Crystal & Case & Method & Remark & Result \\
\hline
bare W(110) substrate & ordered monolayer of the carboxylic acid C7HF5O2 (R-COOH → RCOO* + ½ H2, R = pentafluorophenyl), surface density 4.04 molecules per nm², 2 in each cell & optB88-vdW on rev-vdW-DF2 geometries & this kind of calculation missed its lab check; such changes were mostly too negative; noisy by about 0.05 eV & ΔWF upon coating 0.02 eV \\
subsurface P interstitial at the Si-terminated ZrSi2(021) surface & b > a > c, P at 1.6 atoms nm⁻², most stable shallow subsurface site (≤ 2.58 Å) & RPBE on rescaled rev-vdW-DF2 geometries & the same calculation in rev-vdW-DF2 missed its lab check on pure metals; a whole plane shifted sideways, so it may depend on the slab's size; metastable, as a structure with a displaced host atom lies over 1 eV lower & E_abs(P) vs. PH3(g) − 3/2 H2(g) (exothermic if < 0) 2.46 eV; energy with respect to surface-adsorbed P 3.57 eV \\
gaseous AsMe2Ph & name: dimethyl(phenyl)arsine & G0W0@ωB97X-D3(BJ)//ωB97X-D3(BJ) & - & IE of occupied level 1, numbered from the top with degenerate levels merged 8.8 eV; IE of occupied level 2, numbered from the top with degenerate levels merged 9.1 eV; IE of occupied level 3, numbered from the top with degenerate levels merged 10.8 eV; IE of occupied level 4, numbered from the top with degenerate levels merged 11.2 eV; IE of occupied level 5, numbered from the top with degenerate levels merged 12.2 eV; IE of occupied level 6, numbered from the top with degenerate levels merged 12.7 eV \\
amorphous In-Ga-Zn oxide (In:Ga:Zn = 1:4:1) & O atom (bonded to 1 In and 2 Ga; 3.52 Å from the defect) at an O vacancy holding one H (charge +1; as H on metal; the missing O was bonded to 1 In and 2 Ga; nearest metals Ga at 2.0 Å, In at 2.1 Å, Ga at 2.2 Å, Ga at 3.1 Å and In at 3.6 Å) & LAK on r2SCAN geometries & such values missed their lab check; a learned potential made the glass & ¹⁷O quadrupole coupling constant (C_Q) 4.66 MHz \\